Simulation summary

| formula | case | method | remark | Bader atomic charge q(Ta) in the electronic ground state [e] | Bader atomic charge q(Ta) in the core-hole final state, hole charge counted [e] |
|---|---|---|---|---|---|
| clean Ta(110) | surface Ta atom (bonded to 10 Ta, and to 2 C and Mo of the adsorbate; 0.1 Å above the adsorbate-free surface's top heavy atom) beside the adsorbed product of the step Mo(CO)6 → Mo(CO)5* + CO*, surface coverage 0.81 nm⁻² | r2SCAN on r2SCAN+rVV10 geometries | the product may have lower forms | 0.68 | -0.06 |